Computed values

Ti2CrBa3O9 (C2/m) by r2SCAN with spin–orbit coupling → Cr orbital magnetic moment (spin quantization axis along b) -0.034 Bohr magnetons
Ni2Mn (Pnma) by r2SCAN with spin–orbit coupling → Mn orbital moment for magnetization along the c axis 0.013 Bohr magnetons, m_orb(Mn) for M ∥ a 0.014 Bohr magnetons
MnK2Br4Cl2 (C2/m) by r2SCAN with spin–orbit coupling → orbital moment per Mn atom for M ∥ [1 0 0.79] 0.048 Bohr magnetons, orbital moment per Br atom for M ∥ [1 0 0.79] 0.016 Bohr magnetons, orbital moment per Mn atom for M ∥ [0.09 1 0.79] 0.018 Bohr magnetons, orbital moment per Br atom for M ∥ [0.09 1 0.79] 0.009 Bohr magnetons
RhFeSc2 (P4/mmm) by r2SCAN with spin–orbit coupling → Fe orbital moment for magnetization along the c axis 0.065 Bohr magnetons, m_orb(Fe) for M ∥ a 0.062 Bohr magnetons
Rb3Mn2Cl7 (I4/mmm) by r2SCAN with spin–orbit coupling → Mn orbital moment for magnetization along the c axis 0.005 Bohr magnetons, Mn orbital moment for magnetization along [1 −1 0] 0.005 Bohr magnetons
Ni4V3Si4 (Immm) by r2SCAN with spin–orbit coupling → orbital moment per Ni atom for M ∥ [1 0 −0.31] 0.004 Bohr magnetons
MnLaOSe2 (C2/m) by r2SCAN with spin–orbit coupling → La orbital moment for magnetization along [301] -0.002 Bohr magnetons, La orbital magnetic moment (spin quantization axis along b) -0.002 Bohr magnetons
Fe2CaBa3O9 (P6_3/mmc) by r2SCAN with spin–orbit coupling → Fe orbital moment for magnetization along the c axis 0.005 Bohr magnetons, m_orb(Fe) for M ∥ a 0.003 Bohr magnetons
Fe5Zn2Ga (I4/mmm) by r2SCAN with spin–orbit coupling → Zn orbital moment for magnetization along the c axis -0.002 Bohr magnetons, Ga orbital moment for magnetization along the c axis -0.003 Bohr magnetons, m_orb(Zn) for M ∥ a -0.003 Bohr magnetons, m_orb(Ga) for M ∥ a -0.001 Bohr magnetons
CdI2-type VI2 by r2SCAN with spin–orbit coupling → orbital moment per V atom for M ∥ [0.50 1 −0.71] 0.019 Bohr magnetons, orbital moment per I atom for M ∥ [0.50 1 −0.71] 0.007 Bohr magnetons, m_orb(I) for M ∥ a 0.006 Bohr magnetons
Sr3CrTi2O9 (C2/m) by r2SCAN with spin–orbit coupling → Cr orbital magnetic moment (spin quantization axis along b) -0.041 Bohr magnetons, Cr orbital moment for magnetization along [102] -0.041 Bohr magnetons
CuPdRhV (P4mm) by r2SCAN with spin–orbit coupling → Rh orbital moment for magnetization along the c axis 0.023 Bohr magnetons, m_orb(V) for M ∥ a -0.004 Bohr magnetons, m_orb(Rh) for M ∥ a 0.018 Bohr magnetons